| formula | symmetry | case | method | remark | result |
|---|---|---|---|---|---|
| SiO$_{2}$(0001) (α-quartz, 9.7 geminal SiOH/nm²) | - | etch step (*O)2SiF2 + COF2(g) → (*O)SiF3 + *OCOF (COF2 breaking the Si-O back bond), 1.44 nm² cell | RPBE//r2SCAN+rVV10 | not checked against measurements; other bonds change too | ΔE$_{rxn}$ (separated reactants → product, best site found) 1.46 eV |
| shorted capacitor of monoclinic (P21/c) ZrO2 (001) between Si-ended CoSi2(001) electrodes | - | 8 cation planes thick, clamped to the polar phase's lattice, twofold axis a along the polar phase's long axis, fluorite-type CoSi2 strained to fit the film, abrupt single-domain model, planes counted from an interface, mean of both sides | r2SCAN+rVV10 | not checked against measurements | average cation charge from Bader analysis in cation layer 1 2.48 e; average cation charge from Bader analysis in cation layer 2 2.67 e; average cation charge from Bader analysis in cation layer 3 2.67 e; average cation charge from Bader analysis in cation layer 4 2.67 e |
| (2×1)-reconstructed Si(100) carrying one F on every dimer atom | - | etch step (*Ge)2(*GeF)SiF + HF(g) → (*Ge)2SiF2 + *GeHF (HF breaking the Si-Ge dimer bond; Ge in place of three of the site's Si neighbours), 1.18 nm² cell | transition-state theory on RPBE//r2SCAN+rVV10 | r2SCAN+rVV10 missed its lab check on barriers | log10 of the rate in s⁻¹ at which a free site reacts over the barrier with the gas at 1 Torr, 25 °C -18.3; log10 of the rate in s⁻¹ at which a free site reacts over the barrier with the gas at 1 Torr, 250 °C -9.1; log10 of the rate in s⁻¹ at which a free site reacts over the barrier with the gas at 1 Torr, 600 °C -4.2 |
| organosilicate glass (SiCOH) with CH3/Si = 2/3 (Si$_{27}$C$_{18}$O$_{45}$H$_{54}$ model) | - | one NH3 molecule, at one cell's bottleneck, centred 1.74 Å from the nearest atom of the undisturbed glass, closest contact H to H 2.08 Å | r2SCAN+rVV10 | the glass is a bond-switching model; a lower path may be missing; the top is approximate, as no saddle converged | hop distance over the barrier 5.4 Å; largest shift in position of a glass atom from before to after the hop 0.8 Å; single-hop migration barrier from the shallower site (coarser settings) 0.35 eV; diffusion barrier of that individual hop from its more stable site, with coarser settings 0.60 eV |
| amorphous In-Ga-Zn oxide (In:Ga:Zn = 1:3:2) | - | Zn atom (neighbours O at 1.97, 1.98, 2.07 and 2.07 Å; nearest metal Zn at 3.04 Å; 2.32 Å from the defect) at an O vacancy (charge +1; the missing O was bonded to 1 In, 1 Ga and 2 Zn; nearest metals Ga at 1.6 Å, Zn at 1.9 Å, Zn at 2.3 Å, In at 2.7 Å and Ga at 3.5 Å) | HSE06 on r2SCAN geometries | not checked against measurements; a learned potential made the glass; the isotropic part lacks core polarization; this form is never the stable one in HSE06 | a$_{iso}$(⁶⁷Zn) -5.1 MHz; ⁶⁷Zn HFC tensor principal value of least magnitude -4.3 MHz; intermediate-magnitude ⁶⁷Zn A-tensor principal component -5.2 MHz; zinc-67 principal hyperfine parameter A of largest magnitude -5.6 MHz |
| O$_{2}$_i molecule in a-In-Ga-Zn-O at an In:Ga:Zn atomic ratio of 2:1:2 | - | at a site beside a void where it rests at charge 0 as a triplet O2 molecule, with O bonded to no metal, and O bonded to Zn at 2.44 Å, Fermi level at the conduction band minimum, against O2 gas | r²SCAN | a learned potential made the glass; not checked against measurements, and a related check on crystals missed; without dispersion; one site in one model | E^f (q = 0) 0.56 eV |
| Ru(EtCp)2 adsorbed on Ru(10-11) | - | - | rev-vdW-DF2 | - | shortest C–Ru bond length between adsorbate and surface 2.29 Å; longest C–C bond in the adsorbed species 1.53 Å; longest ruthenium-carbon bond length in the adsorbate 2.24 Å |
| amorphous mixed oxide of indium, gallium and zinc in the atomic proportions 1:3:6 | - | Zn atom (bonded to 4 O; 3.71 Å from the defect) at an O vacancy (charge +2; the missing O was bonded to 2 Ga and 2 Zn; nearest metals Zn at 2.4 Å, Ga at 2.4 Å, Zn at 2.5 Å, Ga at 3.0 Å and Zn at 3.1 Å) | r²SCAN | not checked against measurements; a learned potential made the glass; without the cell's charged background, about 0.2 eV higher per unit of positive charge; with the core hole its sign may differ | initial-state Zn 1s binding energy relative to the average for zinc in the defect-free film -0.32 eV; Zn 1s binding energy shift in the initial-state approximation, relative to the same atom without the defect -0.04 eV |
| Hf/N-terminated HfN(100) with adsorbed CH$_{2}$NH | - | - | r2SCAN+rVV10//rev-vdW-DF2 | the same calculation in rev-vdW-DF2 missed its lab check | E$_{ad}$ (negative = bound) -2.45 eV; formation energy relative to CH$_{4}$(g), NH$_{3}$(g) and H$_{2}$(g) 0.23 eV |
| Pd$_{5}$ZnP | P4/mmm, no. 123 | (001) top surface, current along [100], single crystal with fully diffuse surfaces | r2SCAN + a Boltzmann size-effect model | not checked against measurements; its bulk resistivity comes from a calculation that missed its lab check | square-wire resistivity at 295 K and 5 nm linewidth 42.2 μΩ·cm; square-wire resistivity at 295 K and 10 nm linewidth 27.3 μΩ·cm; square-wire resistivity at 295 K and 20 nm linewidth 19.8 μΩ·cm |
| bcc Mo(110) / 1 atomic plane of bcc Ta(110) / bcc Mo(110) junction | - | listed from the bottom up, strained by up to 3.1%, close-packed rows parallel | LAK + Landauer transport | the same calculation in r2SCAN missed its lab check on sharp joins of pure metals; an idealized interface | AR 0.501 fΩ m²; mean probability of electron backscattering at the interface 35.2 %; Landauer–Büttiker conductance per unit area 0.7012 ×10¹⁵ S/m² |
| O vacancy holding two H in amorphous In-Zn oxide (In:Zn = 1:3) | - | - | r²SCAN | a learned potential made the glass; not checked against measurements; the RPA puts such levels lower in energy | standard deviation over sites of the Fermi level at which charge states +2 and 0 have equal formation energy 0.20 eV; site-to-site standard deviation of the +2/0 thermodynamic transition level, allowing any energy-lowering hop in each charge state 0.12 eV |
| gaseous C2F3Br | - | name: bromotrifluoroethylene | ωB97M-V//ωB97X-D3(BJ) | - | energy change on structural relaxation of the cation after vertical ionization -0.42 eV |
| reaction AlH(acac)* → Al(acac)* + H* on Al/Sc-terminated Al3Sc(111) | - | acac: acetylacetonate | r2SCAN+rVV10//rev-vdW-DF2 | the same calculation in rev-vdW-DF2 missed its lab check | activation energy (E$_{a}$) relative to the adsorbed reactant state 0.32 eV |
| Si0.5Ge0.5(100)-(2×1), with one Cl on each dimer atom | - | etch step (*Si)2GeCl2 + HCl(g) → (*Si)GeCl3 + *SiH (HCl breaking the Ge-Si back bond; once the site has reacted with 1 Cl2), at a site where one Ge atom starts bonded to Cl at 2.14, Cl at 2.24, Si at 2.37, Si at 2.46 Å, 1.22 nm² cell | transition-state theory on HSE06-D3(BJ)//r2SCAN+rVV10 with a ωB97M-V cluster correction | r2SCAN+rVV10 missed its lab check on barriers; includes the strain of a crowded layer; one random arrangement of the alloy | log10 of the rate in s⁻¹ at which a free site reacts over the barrier with the gas at 1 Torr, 25 °C -21.6; log10 of the rate in s⁻¹ at which a free site reacts over the barrier with the gas at 1 Torr, 250 °C -10.8; log10 of the rate in s⁻¹ at which a free site reacts over the barrier with the gas at 1 Torr, 600 °C -5.0; log10 k$_{ads}$→TS (s⁻¹) at 25 °C, adsorbed state as reactant -15.4; log10 k$_{ads}$→TS (s⁻¹) at 250 °C, adsorbed state as reactant -3.7 |
| AlMe2(OiPr) adsorbed on fluorinated monoclinic HfO2(-111), with 18.3 F per nm² | - | coverage 0.76 per nm², intact | r2SCAN+rVV10 | not checked against measurements; counts from the monomer, though the vapour can be largely dimers; the surface is metastable, as it has a lower form; a bond of the surface opens | energy of adsorption, negative when adsorption is favorable -2.20 eV |